First-principles data

Crystal, Space group, Theory, Result
CrTaSe4, P2/m, r2SCAN+rVV10, shear modulus 18.9 GPa; Young's modulus E 47.7 GPa; Poisson ratio 0.27; D_calc 6.71 g cm⁻³; bulk modulus of elasticity 29.9 GPa; universal anisotropy index (5G_V/G_R + K_V/K_R − 6) 5.2
Nb5Pt3, "Cmmm, No. 65", r²SCAN, average Bader volume per Nb atom 14.7 Å³; average Bader volume per Pt atom 20.4 Å³
La8AuGe5, "I-4, No. 82", r²SCAN, average Bader volume per La atom 25.0 Å³; average Bader volume per Au atom 36.2 Å³; average Bader volume per Ge atom 35.3 Å³
K2NaMoO4, "I-4, No. 82", r2SCAN+U, ab-plane hole mass 9.9 mₑ; m_h* along c 9.4 mₑ
CuAu6Al2, "Fmmm, No. 69", r²SCAN, volume-normalized absorption cross section of a small nanosphere in water (400–700 nm) 22 μm²/μm³; volume-normalized absorption cross section of a small nanosphere in water (700–1350 nm) 2.3 μm²/μm³
Ti5Ni2Ge, "I4/mcm, No. 140", r²SCAN, unscreened intraband plasma energy 2.17 eV; minimum unscreened plasma energy over polarizations 1.82 eV; lowest plasmon frequency 16.84 eV; solar absorptance of an opaque sample 42 %; VLT (10 nm film) 24 %; width of the hyperbolic region 0.00 eV
LaTiPd6, P4/mmm, r²SCAN, wavelength at the reflectance minimum 480 nm; dip reflectance 52 %
Sr2AgIn4Ga3, "P-4m2, No. 115", r²SCAN, average volume per atom 24.9 Å^3/atom
La3Rh2Zn2Si4, Immm, r²SCAN, ε_2^inter(3 eV) 13; ε_2^inter(5 eV) 8.8
Y2InAlC, "P4/mmm, No. 123", r²SCAN, main component V_zz of the EFG tensor at Y -13.6 ×10²¹ V/m²; EFG asymmetry (Y) 0.08; main component V_zz of the EFG tensor at In 0.39 ×10²¹ V/m²; EFG asymmetry (In) 0.00; size of the In NMR quadrupolar coupling C_Q 7.25 MHz; highest ν_NQR(In) 1.21 MHz
ZrP2S6, "P42/m, No. 84", r²SCAN, shear modulus 14.6 GPa; Young's modulus E 36.8 GPa; Poisson ratio 0.26; D_calc 2.60 g cm⁻³; bulk modulus of elasticity 22.9 GPa; universal anisotropy index (5G_V/G_R + K_V/K_R − 6) 2.2
Mg5AgAu2In2, "P4/mbm, No. 127", r²SCAN, 4d-projected local density of states at the Fermi level per eV per silver atom 0.030; 5d-projected local density of states at the Fermi level per eV per gold atom 0.045; 5s-projected local density of states at the Fermi level per eV per indium atom 0.082; 5p-projected local density of states at the Fermi level per eV per indium atom 0.52
Y5Co2Ag, "I4/mcm, No. 140", r²SCAN, magnetization 0.006 T; spin polarization ratio at the Fermi level -7 %
Na2PuBr6, Pnnm, r2SCAN+rVV10, electron effective mass along b 9.6 mₑ
CaMgRhGe2, "I-4m2, No. 119", r²SCAN, interband ε_2 averaged over 800–2500 nm 28
mcconnellite (copper(I) chromite), -, r2SCAN+U, Cu 3d orbital occupancy per atom 9.6; barycentre of the filled part of the Cu 3d band referenced to the valence band edge E_v -1.59 eV; Cr 3d orbital occupancy per atom 4.1; barycentre of the filled part of the Cr 3d band referenced to the valence band edge E_v -3.00 eV; O 2p orbital occupancy per atom 5.1; barycentre of the filled part of the O 2p band referenced to the valence band edge E_v -4.89 eV
manganese tungsten oxide (MnWO4), "C2/c, No. 15", r2SCAN+U, magnitude of the Mn spin magnetic moment with spin-orbit coupling 4.13 Bohr magnetons
Na2SrMgBi2, "Pmc21, No. 26", r²SCAN, "E_g (r2SCAN, no SOC) 0.52 eV"
dititanium monoxide (Ti2O), "Cmcm, No. 63", r²SCAN, ε′(633 nm) -0.45; imaginary part of the dielectric function at 633 nm 21
CaZnBi2, "I4/mmm, No. 139", r2SCAN+rVV10, volume-normalized absorption cross section of a small nanosphere in water (400–700 nm) 8.3 μm²/μm³; volume-normalized absorption cross section of a small nanosphere in water (700–1350 nm) 7.7 μm²/μm³
La6CoPd3, "P21/c, No. 14", r²SCAN, plasma frequency 1.60 eV; root-mean-square Fermi velocity 1.76 ×10⁵ m/s; electrical resistivity times electron MFP 36.8 ×10⁻¹⁶ Ω m²; smallest principal plasma frequency 1.55 eV; maximum plasma frequency 1.64 eV; ρ × λ (best axis) 35.5 ×10⁻¹⁶ Ω m²
KTe2F9, "P-1, No. 2", r2SCAN+rVV10, in-plane conduction-band effective mass 7.3 mₑ; density of states effective mass for electrons 7.4 mₑ; effective density of states in the conduction band at 300 K 5e+20 cm⁻³; energy distance from the lowest conduction band to the next 0.09 eV; hole effective mass 4.1 mₑ; intralayer hole effective mass 2.8 mₑ
PtV2Te6, "C2/m, No. 12", r2SCAN+rVV10, magnitude of the V spin magnetic moment with spin-orbit coupling 1.81 Bohr magnetons
Ce5Ru3Al2, R3, r²SCAN, electronic density of states at the Fermi level N(E_F) 1.15 per eV per atom